1. GeSiO4 in P21, (100) surface, 13.2 Å film: HSE06@PBE calculated direct gap E_g,dir 3.198 eV
2. ordered Sn0.125Si0.375Ge0.5 in P-43m, neutral point defect Vac_Ge, 32-atom supercell: LDA average outward breathing displacement of the defect's nearest neighbours -0.432 angstrom, maximum host-atom displacement 1.480 angstrom